Simulation summary

Crystal, Symmetry, System, Method, Remark, Result, lab value
TiNbRu2 intermetallic, No. 65, (110) face, r2SCAN, -, work function 3.89 eV, -
Li2HfAs2 (lithium hafnium arsenide), No. 164, -, HSEsol, -, formation energy -0.98 eV per atom, -
ZnTiN2 (zinc titanium nitride), No. 156, -, PBEsol, -, density 5.63 g/cm³; energy above competing phases 46 meV/atom, -
Cu2HgSiTe2S2, C2, (100) surface, r2SCAN, may be polar, surface energy 0.81 J/m², -
Ca3V2O8, C2/m, -, r2SCAN+rVV10, -, net magnetic moment 0.00 μB per atom, -
Ti3V2Sn3 intermetallic, No. 193, (10-10) face, r2SCAN, -, work function 4.69 eV, -
Zr4CN3, No. 221, -, r2SCAN, -, net magnetic moment 0.00 μB per atom, -
Hf2Al3 intermetallic, No. 43, (120) face, r2SCAN, -, work function 4.32 eV, -
MgCoCrO4, Imma, -, r2SCAN+U, -, bulk modulus 186 GPa, -
TiNbO4, P21212, -, r2SCAN, -, density 5.13 g/cm³; energy above competing phases 39 meV/atom; cohesive energy 6.77 eV/atom; states at Fermi level 0.43 per eV per atom, -
3R-WS2, R3m, temperature: 300, Boltzmann equation in r2SCAN+rVV10, -, "mean lattice thermal conductivity in r2SCAN with dispersion forces at 300 K 132.5 W/(m K); lattice thermal conductivity in its worst direction at 300 K by the Boltzmann equation in r2SCAN 2.64 W/(m K); ratio of the best direction's lattice thermal conductivity to the worst's at 300 K by the Boltzmann equation in r2SCAN 74.64; mean width of the phonons, as a share of their frequency, at 300 K by the Boltzmann equation in r2SCAN 0.14 %; share of the lattice thermal conductivity that is tunnelling between modes at 300 K by the Boltzmann equation in r2SCAN 0.02 %", WS2 (P63/mmc): thermal conductivity = 53 W/(m K) (bilayer)
MgFe2PtO6, R3, -, r2SCAN+U, -, bulk modulus 195 GPa, -
PbNiO3 (lead nickel oxide), No. 62, temperature: 300, "Boltzmann equation in PET-OMat, on a structure that the potential relaxed and DFT didn't", -, "mean lattice thermal conductivity at 300 K by the Boltzmann equation in a learned potential 2.86 W/(m K); lattice thermal conductivity in its best direction at 300 K by the Boltzmann equation in a learned potential 3.47 W/(m K); lattice thermal conductivity in its worst direction at 300 K by the Boltzmann equation in a learned potential 1.96 W/(m K); ratio of the best direction's lattice thermal conductivity to the worst's at 300 K by the Boltzmann equation in a learned potential 1.77; mean lattice thermal conductivity with one isotope of each element at 300 K by the Boltzmann equation in a learned potential 2.87 W/(m K); mean width of the phonons, as a share of their frequency, at 300 K by the Boltzmann equation in a learned potential 4.07 %", -
Nb4SnTe (niobium tin telluride), No. 99, -, r2SCAN+rVV10, -, computed band gap 0.00 eV, -
Ga2Al3B3O12, P21/c, -, "r2SCAN with the gap of HSE06, with independent particles", -, highest principal long-wave refractive index 1.73; energy of the single oscillator that stands for its dispersion 14.4 eV, -
Nb2AlSiAs2, No. 115, -, PBEsol, -, volume 16.4 Å³ per atom, -
Cu5S2Cl3(100) surface, No. 8, -, r2SCAN, -, surface energy 0.15 J/m², -
Cs2TiTe3 (cesium titanium telluride), No. 63, "temperature: 600, bands: hse06, doping: 21", "Boltzmann transport with scattering in proportion to the density of states (r2SCAN's bands fitted to HSE06's, with spin-orbit coupling)", -, "Seebeck coefficient with 10²¹ electrons per cm³ at 600 K, with scattering in proportion to the density of states -38 μV/K; Seebeck coefficient with 10²¹ holes per cm³ at 600 K, with scattering in proportion to the density of states 71 μV/K", -
Nb12CdSb3 (niobium cadmium antimonide), No. 202, -, r2SCAN, -, net magnetic moment 0.00 μB per atom, -
ZrSn2O6, P42/mnm, temperature: 300, HSE06, -, lattice thermal conductivity in its best direction at 300 K by the Boltzmann equation in HSE06 30.91 W/(m K); mean lattice thermal conductivity with one isotope of each element at 300 K by the Boltzmann equation in HSE06 27.31 W/(m K); share of the heat-carrying phonons' scattering that is by four-phonon collisions at 300 K by the Boltzmann equation in HSE06 4.0 %; free path beyond which half of the heat is carried at 300 K by the Boltzmann equation in HSE06 81.3 nm; lattice thermal conductivity along a at 300 K by the Boltzmann equation in HSE06 24.00 W/(m K); lattice thermal conductivity along b at 300 K by the Boltzmann equation in HSE06 24.00 W/(m K), -
Pr2Cu2O5 (praseodymium copper oxide), No. 55, -, r2SCAN+U, -, formation energy -2.38 eV per atom, -
LuTaB4 (lutetium tantalum boride), No. 191, (11-24) face, r2SCAN, -, work function 3.74 eV, -
Ca3ZnO, Pm-3m, -, r2SCAN, -, shear modulus 32 GPa; Young's modulus 79 GPa, -
InGaAsP, I212121, -, r2SCAN, -, volume 24.1 Å³ per atom, -